DFT results

## NiPt6Zn (P4/mmm)
r2SCAN+SOC results
magnetic anisotropy constant K: 0.12 MJ/m³
magnetocrystalline anisotropy energy: 0.090 meV per magnetic atom